DFT results

formula	system	functional	remark	result
hydrogen abstraction from H2O* by hfac* yielding OH* and Hhfac* on the (211) face of iridium	Hhfac: hexafluoroacetylacetone (enol), hfac: hexafluoroacetylacetonate	harmonic transition-state theory on optB88-vdW//rev-vdW-DF2	the same calculation in rev-vdW-DF2 missed its lab check on barriers	log₁₀(k_1/s⁻¹), forward step, per site with θ = 1 for each adsorbed reactant, T = 200 °C 10.0; log₁₀(k_1/s⁻¹), forward step, per site with θ = 1 for each adsorbed reactant, T = 300 °C 10.1; log₁₀(k_1/s⁻¹), forward step, per site with θ = 1 for each adsorbed reactant, T = 400 °C 10.2; log10 k_b (s⁻¹ per site, unit coverages) at 300 °C 9.2
porous organosilicate glass (SiCOH) with a CH3:Si ratio of 2:3 (Si27C18O45H54 model)	reaction Si-CH3 + HF → Si-F + CH4 of one molecule with one Si-CH3 bond, minimum over the sampled bonds of this type	r²SCAN on r²SCAN+rVV10 geometries	the same calculation in r2SCAN+rVV10 missed its lab check on reaction energies; the glass is a bond-switching model	final-state energy relative to the free reactant molecule and pristine glass (by-product in the gas phase, negative if exoergic) -1.82 eV
low-density a-InGaZnO4 model with ρ = 4.75 g·cm⁻³	8 O atoms (those within 4 Å of the defect) at an O vacancy (charge 0; the missing O was bonded to 2 In and 1 Ga; nearest metals Ga at 1.6 Å, In at 1.8 Å, In at 2.4 Å, Ga at 3.4 Å and In at 3.6 Å)	r2SCAN meta-GGA	not checked against measurements; a learned potential made the glass	average O 1s XPS binding-energy shift (initial-state approximation, referenced to the same atoms without the defect) 0.06 eV
clean TiN(100)	reaction C5H13O2Si* → C3H7* + C2H6O2Si* at a full inhibitor layer of trimethoxy(propyl)silane (bound by Si(nPr)(OMe)3 → SiC5H13O2* + CH3O*; 1.7 per nm²), slab cell with a surface area of 1.78 nm²	RPBE//r²SCAN+rVV10	r2SCAN+rVV10 missed its lab check on layers' densities and losses; the products may lie far above their lowest places	reaction energy before product desorption 1.61 eV
180° DW on (11-20) in wurtzite-type MgS	armchair inversion domain boundary	r²SCAN+rVV10	not checked against measurements; small changes of the gap are unreliable	computed bandgap energy (of a single domain, on the supercell's k-mesh) 4.1 eV; computed bandgap energy (with the walls, on the supercell's k-mesh) 4.1 eV; ΔE_v (relative to single domain) 0.08 eV; CBM relative to the single-domain CBM 0.01 eV
*Al(C2H5)2 + *RuF5 → *Al(C2H5)2F + *RuF4 on Al-terminated RuAl(100)	-	optB88-vdW//rev-vdW-DF2	the same calculation in rev-vdW-DF2 missed its lab check; a lower minimum lies just before the saddle	ΔE‡ from the separately adsorbed reactants 0.30 eV
clean germanium (001) 2×1 surface under an equibiaxial in-plane strain of +1.5%	reaction SiH4(g) → SiH3* + H* (dissociative adsorption) at the two atoms of one dimer (bare Ge and bare Ge), lateral cell area of 2.64 nm²	RPBE//r²SCAN+rVV10	not checked against measurements	binding energy before reaction (negative if bound) 0.19 eV; reaction energy with the separated reactants as the zero of energy, to the product -0.85 eV
Si(001) with an overlayer of Si4O5N2	O atom (bonded to 2 Si at 1.63 to 1.65 Å with an angle of 121°; 5.3 Å from the defect's centre; 1.9 Å into the Si from the interface) at interstitial H (charge -1; 0.7 Å into the Si from the interface) in a stack	HSE06 ΔSCF	atoms' shifts narrowly missed their lab check; one small model of the interface	E_B(O 1s, with defect) − E_B(O 1s, same atom without defect) -0.24 eV